Calculated properties

transition-state theory on r2SCAN+rVV10 gives the reaction Si-CH3 + CH3OH → Si-OCH3 + CH4 of one molecule with one Si-CH3 bond in organosilicate glass (SiCOH) with CH3/Si = 2/3 (Si<sub>27</sub>C<sub>18</sub>O<sub>45</sub>H<sub>54</sub> model) (attack on Si bonded to 3 O and 1 C, cleaving one typical 1.85 Å bond to C that carries 3 H and 1 Si, at 111°, 111° and 111° to that bond) (remark: not checked against measurements; the glass is a bond-switching model; no tunnelling or back reaction) a log₁₀ A (pre-exponential factor A in s⁻¹, with zero-point correction, 900 °C) of 13.2.

transition-state theory on r2SCAN+rVV10 gives the reaction Si-O + H2 → Si-H + H-O of one molecule with one Si-O bond in non-crystalline SiOCN with 11 atom % H (represented by Si<sub>40</sub>O<sub>40</sub>N<sub>18</sub>C<sub>10</sub>H<sub>14</sub>) (attack on Si bonded to 3 O and 1 C, cleaving one 1.67 Å bond to O that bridges 2 Si at 158°, site chosen for low TS energy) (remark: not checked against measurements; the glass is a bond-switching model; other bonds change too; the highest of 2 saddles; rough, as the saddle's unstable mode wasn't resolved; no tunnelling or back reaction) a log₁₀ A (pre-exponential factor A in s⁻¹, with zero-point correction, 25 °C) of 9.2, a log₁₀ of the elementary-step rate constant in s⁻¹ once the molecule has reached the bond, at 400 °C of -4.4, a log10 of the rate in s⁻¹, normalized per bond, at the equilibrium gas loading for 1 bar and 400 °C of -8.4, a log₁₀ A (pre-exponential factor A in s⁻¹, with zero-point correction, 400 °C) of 10.1, a log₁₀ of the elementary-step rate constant in s⁻¹ once the molecule has reached the bond, at 900 °C of 1.9 and a log10 of the rate in s⁻¹, normalized per bond, at the equilibrium gas loading for 1 bar and 900 °C of -2.2.

transition-state theory on r2SCAN+rVV10 gives the reaction Si-O + NH3 → Si-NH2 + H-O of one molecule with one Si-O bond in non-crystalline silicon oxycarbide containing 9 atom % C but no H (simulation cell Si<sub>42</sub>C<sub>10</sub>O<sub>64</sub>) (one representative site, d(Si–O) = 1.61 Å, ∠Si–O–Si = 122°, attacked Si bound to 4 O, leaving O to 2 Si) (remark: not checked against measurements; the glass is a bond-switching model; no tunnelling or back reaction) a log₁₀ A (pre-exponential factor A in s⁻¹, with zero-point correction, 25 °C) of 15.4, a log₁₀ of the elementary-step rate constant in s⁻¹ once the molecule has reached the bond, at 400 °C of -0.2, a log10 of the rate in s⁻¹, normalized per bond, at the equilibrium gas loading for 1 bar and 400 °C of -6.8, a log₁₀ A (pre-exponential factor A in s⁻¹, with zero-point correction, 400 °C) of 14.3, a log₁₀ of the elementary-step rate constant in s⁻¹ once the molecule has reached the bond, at 900 °C of 5.7 and a log10 of the rate in s⁻¹, normalized per bond, at the equilibrium gas loading for 1 bar and 900 °C of -1.7.

transition-state theory on r2SCAN+rVV10 gives the reaction Si-N + HCl → Si-Cl + H-N of one molecule with one Si-N bond in hydrogenated amorphous silicon carbonitride (SiCN:H) with 39% H (modelled as Si36N22C28H54) (at one 1.77 Å bond picked for a low transition state, with the attacked Si bonded to 1 H, 1 N and 2 C, and the leaving N to 1 H and 2 Si at angles of 114° and 121° to the bond) (remark: not checked against measurements; the glass is a bond-switching model; the highest of 2 saddles; a higher saddle may lie on the way; no tunnelling or back reaction) a log₁₀ A (pre-exponential factor A in s⁻¹, with zero-point correction, 900 °C) of 11.2.

transition-state theory on r2SCAN+rVV10 gives the reaction Si-O + HF → Si-F + H-O of one molecule with one Si-O bond in SiO<sub>2</sub> in the amorphous state (for one 1.65 Å Si–O bond selected for low product energy, attacked Si coordinated by 4 O, leaving O by 2 Si, Si–O–Si angle 157°) (remark: not checked against measurements; a learned potential made the glass; no tunnelling or back reaction) a log₁₀ A (pre-exponential factor A in s⁻¹, with zero-point correction, 25 °C) of 13.4, a log₁₀ of the elementary-step rate constant in s⁻¹ once the molecule has reached the bond, at 400 °C of 6.1, a log10 of the rate in s⁻¹, normalized per bond, at the equilibrium gas loading for 1 bar and 400 °C of 1.1, a log₁₀ A (pre-exponential factor A in s⁻¹, with zero-point correction, 400 °C) of 12.6, a log₁₀ of the elementary-step rate constant in s⁻¹ once the molecule has reached the bond, at 900 °C of 8.6 and a log10 of the rate in s⁻¹, normalized per bond, at the equilibrium gas loading for 1 bar and 900 °C of 3.0.

transition-state theory on r2SCAN+rVV10 predicts that the reaction Si-N + H2O → Si-OH + H-N of one molecule with one Si-N bond in a-SiN:H with 20 at.% H (Si<sub>44</sub>N<sub>62</sub>H<sub>26</sub> model) (representative scissile bond of 1.8 Å, attacked Si center 4-fold coordinated by N, departing N 3-fold by Si, angled 113° and 140° from that bond) (remark: not checked against measurements; the glass is a bond-switching model; the attacked bond doesn't fully break; no tunnelling or back reaction) has a log₁₀ A (pre-exponential factor A in s⁻¹, with zero-point correction, 25 °C) of 14.8, a log₁₀ of the elementary-step rate constant in s⁻¹ once the molecule has reached the bond, at 400 °C of -2.9, a log₁₀ A (pre-exponential factor A in s⁻¹, with zero-point correction, 400 °C) of 13.7, a log₁₀ of the elementary-step rate constant in s⁻¹ once the molecule has reached the bond, at 900 °C of 3.9 and a log₁₀ A (pre-exponential factor A in s⁻¹, with zero-point correction, 900 °C) of 13.4.

transition-state theory on r2SCAN+rVV10 predicts that the reaction Si-N + HF → Si-F + H-N of one molecule with one Si-N bond in silicon-rich amorphous SiN:H containing 13 at.% hydrogen (modeled as Si<sub>52</sub>N<sub>56</sub>H<sub>16</sub>) (representative scissile bond of 1.75 Å, attacked Si center 4-fold coordinated by N, departing N 3-fold by Si, angled 118° and 127° from that bond) (remark: not checked against measurements; the glass is a bond-switching model; the attacked bond doesn't fully break; a higher saddle may lie on the way; no tunnelling or back reaction) has a log₁₀ A (pre-exponential factor A in s⁻¹, with zero-point correction, 25 °C) of 12.0, a log₁₀ of the elementary-step rate constant in s⁻¹ once the molecule has reached the bond, at 400 °C of -0.3, a log10 of the rate in s⁻¹, normalized per bond, at the equilibrium gas loading for 1 bar and 400 °C of -2.7, a log₁₀ A (pre-exponential factor A in s⁻¹, with zero-point correction, 400 °C) of 11.9, a log₁₀ of the elementary-step rate constant in s⁻¹ once the molecule has reached the bond, at 900 °C of 4.9 and a log10 of the rate in s⁻¹, normalized per bond, at the equilibrium gas loading for 1 bar and 900 °C of 0.7.

transition-state theory on r2SCAN+rVV10 predicts that the reaction P-O + HF → P-F + H-O of one molecule with one P-O bond in phosphosilicate glass (P/Si molar ratio 0.125, simulated as Si<sub>32</sub>P<sub>4</sub>O<sub>74</sub>) (one typical scissile bond of 1.57 Å, first coordination shell of the attacked P: 4 O, of the leaving O: 1 P and 1 Si subtending 132°) (remark: not checked against measurements; the glass is a bond-switching model; other bonds change too; the highest of 2 saddles; the H passes by way of another atom; a higher saddle may lie on the way; no tunnelling or back reaction) has a log₁₀ A (pre-exponential factor A in s⁻¹, with zero-point correction, 25 °C) of 13.5, a log₁₀ of the elementary-step rate constant in s⁻¹ once the molecule has reached the bond, at 400 °C of 3.5, a log10 of the rate in s⁻¹, normalized per bond, at the equilibrium gas loading for 1 bar and 400 °C of -1.6, a log₁₀ A (pre-exponential factor A in s⁻¹, with zero-point correction, 400 °C) of 13.0, a log₁₀ of the elementary-step rate constant in s⁻¹ once the molecule has reached the bond, at 900 °C of 7.4 and a log10 of the rate in s⁻¹, normalized per bond, at the equilibrium gas loading for 1 bar and 900 °C of 1.3.

transition-state theory on r2SCAN+rVV10 predicts that the reaction Si-C + H2 → Si-H + H-C of one molecule with one Si-C bond in hydrogenated amorphous silicon carbide (SiC:H) with 42% H (modelled as Si40C44H60) (at one 1.94 Å bond picked for a low transition state, with the attacked Si bonded to 3 C and 1 Si, and the leaving C to 1 H and 3 Si at angles of 105°, 111° and 112° to the bond) (remark: not checked against measurements; the glass is a bond-switching model; other bonds change too; no tunnelling or back reaction) has a log₁₀ A (pre-exponential factor A in s⁻¹, with zero-point correction, 25 °C) of 13.1, a log₁₀ of the elementary-step rate constant in s⁻¹ once the molecule has reached the bond, at 400 °C of 3.3, a log10 of the rate in s⁻¹, normalized per bond, at the equilibrium gas loading for 1 bar and 400 °C of -8.8, a log₁₀ A (pre-exponential factor A in s⁻¹, with zero-point correction, 400 °C) of 12.7, a log₁₀ of the elementary-step rate constant in s⁻¹ once the molecule has reached the bond, at 900 °C of 7.1 and a log10 of the rate in s⁻¹, normalized per bond, at the equilibrium gas loading for 1 bar and 900 °C of -2.3.

transition-state theory on r2SCAN+rVV10 predicts that the reaction B-O + H2O → B-OH + H-O of one molecule with one B-O bond in borophosphosilicate glass with three B and two P to 14 Si (modelled as Si28B6P4O75) (at one 1.37 Å bond picked as typical, with the attacked B bonded to 3 O, and the leaving O to 1 B and 1 Si at an angle of 138° to the bond) (remark: not checked against measurements; the glass is a bond-switching model; no tunnelling or back reaction) has a log₁₀ A (pre-exponential factor A in s⁻¹, with zero-point correction, 25 °C) of 13.8, a log₁₀ of the elementary-step rate constant in s⁻¹ once the molecule has reached the bond, at 400 °C of 2.6, a log10 of the rate in s⁻¹, normalized per bond, at the equilibrium gas loading for 1 bar and 400 °C of -0.9, a log₁₀ A (pre-exponential factor A in s⁻¹, with zero-point correction, 400 °C) of 12.7, a log₁₀ of the elementary-step rate constant in s⁻¹ once the molecule has reached the bond, at 900 °C of 6.5 and a log10 of the rate in s⁻¹, normalized per bond, at the equilibrium gas loading for 1 bar and 900 °C of 1.6.

transition-state theory on r2SCAN+rVV10 predicts that the reaction Si-O + H2O → Si-OH + H-O of one molecule with one Si-O bond in Si<sub>2</sub>N<sub>2</sub>O in the amorphous state (single typical site: bond length 1.64 Å, Si under attack with 1 O and 3 N neighbors, departing O with 2 Si neighbors and a bond angle of 114°) (remark: not checked against measurements; a learned potential made the glass; other bonds change too; includes the molecule's move from another atom, where it may react more easily; the attacked bond doesn't fully break; no tunnelling or back reaction) has a log₁₀ A (pre-exponential factor A in s⁻¹, with zero-point correction, 25 °C) of 14.7, a log₁₀ of the elementary-step rate constant in s⁻¹ once the molecule has reached the bond, at 400 °C of -2.1, a log₁₀ A (pre-exponential factor A in s⁻¹, with zero-point correction, 400 °C) of 13.8, a log₁₀ of the elementary-step rate constant in s⁻¹ once the molecule has reached the bond, at 900 °C of 4.5 and a log₁₀ A (pre-exponential factor A in s⁻¹, with zero-point correction, 900 °C) of 13.6.

transition-state theory on r2SCAN+rVV10 gives the reaction Si-CH3 + H2 → Si-H + CH4 of one molecule with one Si-CH3 bond in organosilicate glass (SiCOH) with one methyl group to three Si (modelled as Si30C10O55H30) (at one 1.83 Å bond picked as typical, with the attacked Si bonded to 3 O and 1 C, and the leaving C to 3 H and 1 Si at angles of 110°, 111° and 112° to the bond) (remark: not checked against measurements; the glass is a bond-switching model; other bonds change too; no tunnelling or back reaction) a log₁₀ A (pre-exponential factor A in s⁻¹, with zero-point correction, 900 °C) of 10.2.